formula  symmetry  case  method  volume [Å³ per atom]
Kr  Pm3̄n  at 6 GPa  optPBE-vdW  31.7